Computed values

## Sn$_{3}$AsTe$_{2}$ [No. 139]
LDA results
c$_{44}$: 12.37 GPa
Poisson's ratio (Hill): 0.319

## Al$_{6}$Co$_{2}$Pt$_{2}$RhRu [No. 107]
SevenNet-0 (machine-learned potential) results
polycrystalline shear wave velocity: 2.163 km/s
θ$_{D}$ from elastic constants: 307.5 K

## alpha-quartz GeO$_{2}$, Pt$_{\mathrm{Ge}}$ center, 1 in 9
r2SCAN+rVV10 results
remark: doubtful: it includes the strain energy of another functional's geometry
ΔE$_{sub}$: 6.74 eV

## In3Al5P8 [R3m], Ni substituting for Al (site 4 of 5), 1 in 20
MACE-MPA-0 (machine-learned potential) results
ΔE$_{sub}$: 1.60 eV